formula & space group & system & functional & remark & result \\
\hline
InBiS$_2$ & #166 & - & WC & - & DOS near E$_F$ (about ±0.2 eV) 0.143 states/eV per atom \\
Ti$_2$Cu$_4$Ni$_2$B & #139 & - & BEEF-vdW & - & DOS near E$_F$ (about ±0.2 eV) 1.221 states/eV per atom \\
YPd2Zn & P63/mmc & - & rMS-RPBEl & - & DOS near E$_F$ (about ±0.2 eV) 0.452 states/eV per atom; total-energy difference E − E_Pmma -115.5 meV atom⁻¹ \\
Ga$_2$B$_2$As$_3$Sb & #156 & - & PBEsol+D3(BJ) & - & DOS near E$_F$ (about ±0.2 eV) 0.189 states/eV per atom \\
AuAl$_8$ & #139 & (100) in-plane biaxial strain of +1.5% & r2SCAN meta-GGA & - & DOS near E$_F$ (about ±0.2 eV) 0.312 states/eV per atom; energy difference ΔE with respect to the unstrained lattice 4.347 meV atom⁻¹; mean in-plane stress σ$_∥$ (positive = tensile) 2.776 GPa \\
Mo2CrMn & Fm-3m & - & PBEsol+SOC & - & DOS near E$_F$ (about ±0.2 eV) 1.038 states/eV per atom \\
TiCu$_6$Al & #25 & - & DFT-LDA & - & DOS near E$_F$ (about ±0.2 eV) 0.469 states/eV per atom \\
Ca$_2$Co$_2$N$_3$ & #12 & - & DFT (PBEsol) & - & DOS near E$_F$ (about ±0.2 eV) 0.759 states/eV per atom; highest spin moment of any atom 0.006 Bohr magnetons; spin polarisation near the Fermi level -3.72 % \\
CrMnAs2 & Pmn21 & +0.5% biaxial strain in the (100) plane & DFT (PBEsol) & - & DOS near E$_F$ (about ±0.2 eV) 0.493 states/eV per atom; spin polarisation near the Fermi level -31.46 %; highest spin moment of any atom 2.106 Bohr magnetons; energy difference ΔE with respect to the unstrained lattice 0.555 meV atom⁻¹; mean in-plane stress σ$_∥$ (positive = tensile) 1.394 GPa \\
InGaSb2 & P4/mmm & +2% uniaxial strain along [110] & SCAN & - & DOS near E$_F$ (about ±0.2 eV) 0.565 states/eV per atom; ⟨v$_F$⟩ 9.046 10⁵ m/s \\
Mn5Pt & P-62m & - & vdW-DF-cx & - & DOS near E$_F$ (about ±0.2 eV) 1.244 states/eV per atom \\
Nb5Ni & Cmmm & -2% uniaxial strain along [001] & DFT (PBEsol) & - & DOS near E$_F$ (about ±0.2 eV) 0.990 states/eV per atom; energy difference ΔE with respect to the unstrained lattice 4.106 meV atom⁻¹; uniaxial tensile stress (negative in compression) -3.676 GPa \\
MgCuZn$_2$Se$_4$ & #121 & +2% uniaxial deformation along [100] & r2SCAN meta-GGA & doubtful: the average over energy may be far from the value at the Fermi level itself, and can even change the other way & DOS near E$_F$ (about ±0.2 eV) 0.646 states/eV per atom \\
Ti3Se & Cmcm & - & DFT (PBEsol) & - & DOS near E$_F$ (about ±0.2 eV) 0.792 states/eV per atom; polycrystalline shear modulus in the Voigt-Reuss-Hill approximation 64.37 GPa; Hill-averaged Young's modulus 167.3 GPa; Poisson's ratio (Voigt–Reuss–Hill average) 0.299; isotropic aggregate V$_P$ 6.200 km/s; polycrystalline shear wave velocity 3.318 km/s \\
IrPd$_5$Si$_3$ & #119 & - & r2SCAN meta-GGA & - & DOS near E$_F$ (about ±0.2 eV) 0.315 states/eV per atom; polycrystalline shear modulus in the Voigt-Reuss-Hill approximation 59.79 GPa; Hill-averaged Young's modulus 162.3 GPa; stiffness matrix element C11 275.3 GPa; stiffness matrix element C12 165.7 GPa; stiffness matrix element C13 129.9 GPa \\
Zr$_7$Mo & #139 & - & DFT (PBEsol) & - & DOS near E$_F$ (about ±0.2 eV) 1.540 states/eV per atom \\
SbGa$_3$N$_2$As$_2$ & #8 & P = 3 GPa & HSE06 hybrid DFT & - & DOS near E$_F$ (about ±0.2 eV) 0.147 states/eV per atom \\
InNiSb & F-43m & - & HSE12s & - & DOS near E$_F$ (about ±0.2 eV) 0.265 states/eV per atom; ⟨v$_F$⟩ 9.385 10⁵ m/s \\
ScPt$_2$Zn & #123 & - & rMS-RPBEl & - & DOS near E$_F$ (about ±0.2 eV) 0.268 states/eV per atom \\
ZrIr$_6$Al & #123 & uniaxial [001] strain of +2%, laterally clamped & r2SCAN meta-GGA & - & DOS near E$_F$ (about ±0.2 eV) 0.846 states/eV per atom; energy difference ΔE with respect to the unstrained lattice 7.238 meV atom⁻¹; uniaxial tensile stress (negative in compression) 7.496 GPa \\
TaIr2 & Fd-3m & on the lattice of TaCo2 & PBEsol+SOC & - & DOS near E$_F$ (about ±0.2 eV) 0.763 states/eV per atom \\
Rh$_5$Pd$_2$Zn & #139 & - & r2SCAN meta-GGA & - & DOS near E$_F$ (about ±0.2 eV) 1.366 states/eV per atom \\
HfNiAl & #189 & -1.2% uniaxial deformation along [1-100] & r2SCAN meta-GGA & - & DOS near E$_F$ (about ±0.2 eV) 0.401 states/eV per atom; uniaxial tensile stress (negative in compression) -1.131 GPa \\
Y$_3$Sc$_3$C$_2$ & #12 & C2/m ordering, 61% unlike pairs & r²SCAN+SOC & - & DOS near E$_F$ (about ±0.2 eV) 1.076 states/eV per atom; energy relative to the ordered C2 structure -14.47 meV atom⁻¹ \\